transition-state theory on rev-vdW-DF2//r²SCAN+rVV10 run on otherwise H-covered 4H-SiC(0001) with bilayer steps, reaction F* + H* → HF(g) (recombinative desorption) at two neighbouring atoms of a step's edge (C-F and C-H), 2.62 nm² cell (remark: r2SCAN+rVV10 missed its lab check on barriers; a higher saddle may lie on the way; a spin crossing wasn't calculated; other bonds change too; the surface rearranged as it relaxed) finished: log10(k/s⁻¹) at 1100 °C = 3.8, log10(k/s⁻¹) at 1350 °C = 5.5, log10(k/s⁻¹) at 1600 °C = 6.7
transition-state theory on HSE06-D3(BJ)//r²SCAN+rVV10 run on otherwise H-covered Si(001)-2×1, strained by +1.5% in its plane, reaction Cl* + H* → HCl(g) (recombinative desorption; both atoms leave one Si atom) with both atoms from the first of two neighbouring top atoms that aren't dimerised (SiH-Cl and SiH-H), 2.44 nm² cell (remark: r2SCAN+rVV10 missed its lab check on barriers) finished: log10(k/s⁻¹) at 400 °C = -6.0, log10(k/s⁻¹) at 600 °C = -1.4, log10(k/s⁻¹) at 800 °C = 1.5, log10(k/s⁻¹) at 1000 °C = 3.4
transition-state theory on rev-vdW-DF2//r²SCAN+rVV10 run on hydroxylated α-Al2O3(0001), with 15.3 bridging OH per nm², reaction O-H* + O-AlMe(OiPr)* → (O)2Al(OiPr)* + CH4 (later ligand exchange; following O-H* + AlMe2(OiPr) → O-AlMe(OiPr)* + CH4; the grafted Al is bonded to one O and one OH of the surface), 1.37 nm² cell (remark: r2SCAN+rVV10 missed its lab check on barriers) finished: log10(k/s⁻¹) at 100 °C = 1.1, log10(k/s⁻¹) at 200 °C = 3.6, log10(k/s⁻¹) at 300 °C = 5.3, log10(k/s⁻¹) at 400 °C = 6.4
transition-state theory on r²SCAN+rVV10 run on clean Si(001)-2x1, one subsurface Sn just under the site, reaction SiH3CH3(g) → SiH2CH3* + H* (dissociative adsorption) at the two atoms of one dimer (bare Si and bare Si), 2.36 nm² simulation cell (remark: this method missed its lab check on barriers) finished: base-10 logarithm of the rate constant (s⁻¹) at 800 °C, with the adsorbed state as the initial state = 11.0, base-10 logarithm of the rate constant (s⁻¹) at 1000 °C, with the adsorbed state as the initial state = 11.2
transition-state theory on r²SCAN+rVV10 run on uncovered Ru(0001) surface, reaction HfCl4 → HfCl3* + Cl* (dissociative adsorption), 1.01 nm² simulation cell (remark: this method missed its lab check on barriers) finished: base-10 logarithm of the rate constant (s⁻¹) at 100 °C, with the adsorbed state as the initial state = 11.9, base-10 logarithm of the rate constant (s⁻¹) at 200 °C, with the adsorbed state as the initial state = 12.0, base-10 logarithm of the rate constant (s⁻¹) at 300 °C, with the adsorbed state as the initial state = 12.1, base-10 logarithm of the rate constant (s⁻¹) at 400 °C, with the adsorbed state as the initial state = 12.2
transition-state theory on HSE06-D3(BJ)//r²SCAN+rVV10 run on β-Si3N4(0001) with 6.0 OH and 6.0 NH per nm², etch step (*N)SiF3 + HF(g) + HF(g) → *NH + HF(g) + SiF4(g) (HF breaking the last Si-N back bond, with a second HF as the proton's relay; once the site has reacted with 2 HF), 1.50 nm² cell (remark: r2SCAN+rVV10 missed its lab check on barriers; the surface is metastable, as it has a lower form) finished: log10 of the forward rate constant (s⁻¹) at 25 °C, starting from the adsorbed reactant = -14.7, log10 of the forward rate constant (s⁻¹) at 250 °C, starting from the adsorbed reactant = -3.4, log10 of the forward rate constant (s⁻¹) at 600 °C, starting from the adsorbed reactant = 2.6
transition-state theory on rev-vdW-DF2//r²SCAN+rVV10 run on low-cristobalite SiO₂(101) carrying 4.9 single silanol (≡Si–OH) sites per nm², etch step (*O)3SiH + HF(g) + H2O(g) → (*O)2SiHF + *OH + H2O(g) (HF breaking the Si-O back bond, with H2O as the proton's relay), lateral cell size: 1.63 nm² (remark: r2SCAN+rVV10 missed its lab check on barriers; the products lie above the transition state) finished: log10 of the forward rate constant (s⁻¹) at 25 °C, starting from the adsorbed reactant = -6.6, log10 of the forward rate constant (s⁻¹) at 250 °C, starting from the adsorbed reactant = 1.1, log10 of the forward rate constant (s⁻¹) at 600 °C, starting from the adsorbed reactant = 5.2
transition-state theory on HSE06-D3(BJ)//r²SCAN+rVV10 run on hydroxylated monoclinic HfO2(001), with 7.6 bridging OH per nm², reaction O-H* + AlMe3 → O-AlMe2* + CH4 (first ligand exchange), computational cell spanning 1.06 nm^2 (remark: r2SCAN+rVV10 missed its lab check on barriers) finished: log_10 k(100 °C) for barrier crossing by the adsorbed reactant (k in s⁻¹) = 7.6, log_10 k(200 °C) for barrier crossing by the adsorbed reactant (k in s⁻¹) = 8.9, log_10 k(300 °C) for barrier crossing by the adsorbed reactant (k in s⁻¹) = 9.7, log_10 k(400 °C) for barrier crossing by the adsorbed reactant (k in s⁻¹) = 10.3
transition-state theory on ωB97M-V//r²SCAN+rVV10 run on amorphous InGaZnO₄ with 6.9 OH/nm², reaction O-AlMe2* + H2O → O-AlMe(OH)* + CH4 (co-reactant's ligand exchange; following O-H* + AlMe3 → O-AlMe2* + CH4; the grafted Al is bonded to one O and one OH of the surface), 1.16 nm² simulation cell (remark: r2SCAN+rVV10 missed its lab check on barriers; one patch of a glass that a learned potential made; other bonds change too; the barrier may be largely the molecule's release from another site) finished: base-10 logarithm of the rate constant (s⁻¹) at 300 °C, with the adsorbed state as the initial state = 4.6, base-10 logarithm of the rate constant (s⁻¹) at 400 °C, with the adsorbed state as the initial state = 5.8
transition-state theory on r²SCAN+rVV10 run on H-terminated Si(110) except at the reaction site, reaction SiH2Cl* → SiH* + HCl(g) (elimination from an adsorbed fragment; the group's Cl leaves with one of its own H atoms) at two bonded surface atoms (Ge-SiH2Cl and Ge-H), 1.25 nm² simulation cell (remark: not checked against measurements; the products lie above the transition state) finished: log10(k/s⁻¹) at 400 °C = -6.3, log10(k/s⁻¹) at 600 °C = -1.7, log10(k/s⁻¹) at 800 °C = 1.1, log10(k/s⁻¹) at 1000 °C = 3.1
transition-state theory on ωB97M-V//r²SCAN+rVV10 run on H-covered Si0.75Ge0.25(001)-2×1, reaction H* + H* → H2(g) (recombinative desorption) at neighbouring atoms of two dimers in one row (Si-H and Si-H), 2.41 nm² cell (remark: r2SCAN+rVV10 missed its lab check on barriers; one random arrangement of the alloy) finished: log10(k/s⁻¹) at 400 °C = -6.9, log10(k/s⁻¹) at 600 °C = -2.0, log10(k/s⁻¹) at 800 °C = 1.0, log10(k/s⁻¹) at 1000 °C = 3.1
transition-state theory on rev-vdW-DF2//r²SCAN+rVV10 run on clean (110) facet of rutile-structured SnO₂, ligand transfer O* + Hhfac → O-H* + hfac*, which hands hfac to a top Sn atom (originally bonded to 5 O), in-plane supercell area: 1.29 nm2 (remark: not checked against measurements; a lower path may exist; sensitive to the slab's thickness) finished: base-10 logarithm of the forward rate constant in s⁻¹ at 150 °C, with the adsorbed state as the initial state = 10.7, base-10 logarithm of the forward rate constant in s⁻¹ at 250 °C, with the adsorbed state as the initial state = 11.2, base-10 logarithm of the forward rate constant in s⁻¹ at 350 °C, with the adsorbed state as the initial state = 11.5